First-principles data

Ti3C2Sb (space group P63/mmc) by DFT (r2SCAN) => interband ε2 (3 eV) 14, interband ε2 (5 eV) 11
ordered LaPt₂In₀.₅Al₁.₅ (space group P4̄m2, tetragonal) by DFT (r2SCAN) => interband ε2 (3 eV) 6.5, interband ε2 (5 eV) 7.0
BiMgRu (space group I4/mmm, tetragonal) by DFT (r2SCAN) => interband ε2 (0.5 eV) 7.1, interband ε2 (0.75 eV) 6.2, interband ε2 (1 eV) 11, interband ε2 (1.25 eV) 17, interband ε2 (1.5 eV) 16, interband ε2 (2 eV) 24
La₃P₄Rh₇ (space group C2/m, monoclinic) by DFT (r2SCAN) => interband ε2 (0.5 eV) 44, interband ε2 (0.75 eV) 37, interband ε2 (1 eV) 29, interband ε2 (1.25 eV) 26, interband ε2 (1.5 eV) 24, interband ε2 (2 eV) 20
Pt₉Sc₂Zn (space group P4/mmm, tetragonal) by DFT (r2SCAN) => interband ε2 (0.5 eV) 51, interband ε2 (0.75 eV) 41, interband ε2 (1 eV) 29, interband ε2 (1.25 eV) 27, interband ε2 (1.5 eV) 23, interband ε2 (2 eV) 26
Nb₂PdZr₂ (space group I4/mmm, tetragonal) by DFT (r2SCAN) => interband ε2 (0.5 eV) 107, interband ε2 (0.75 eV) 57, interband ε2 (1 eV) 52, interband ε2 (1.25 eV) 36, interband ε2 (1.5 eV) 31, interband ε2 (2 eV) 26
Pt3Sn2Bi (space group Cmcm) by DFT (r2SCAN) => interband ε2 (3 eV) 9.6, interband ε2 (5 eV) 8.9
CoRhTa₂ (space group P4/mmm, tetragonal) by DFT (r2SCAN) => interband ε2 (3 eV) 18, interband ε2 (5 eV) 14
Sc2Pd3Cu4 (space group C2/m) by DFT (r2SCAN) => interband ε2 (3 eV) 16, interband ε2 (5 eV) 8.3
C₂IrTi₄ (space group Cmcm, orthorhombic) by DFT (r2SCAN) => interband ε2 (0.5 eV) 61, interband ε2 (0.75 eV) 50, interband ε2 (1 eV) 37, interband ε2 (1.25 eV) 40, interband ε2 (1.5 eV) 33, interband ε2 (2 eV) 19
Mg2MoGa3 (space group Cmcm) by DFT (r2SCAN) => interband ε2 (0.5 eV) 21, interband ε2 (0.75 eV) 20, interband ε2 (1 eV) 13, interband ε2 (1.25 eV) 16, interband ε2 (1.5 eV) 17, interband ε2 (2 eV) 17
AlAsHf₄ (space group I422, tetragonal) by DFT (r2SCAN) => interband ε2 (0.5 eV) 50, interband ε2 (0.75 eV) 32, interband ε2 (1 eV) 33, interband ε2 (1.25 eV) 23, interband ε2 (1.5 eV) 19, interband ε2 (2 eV) 18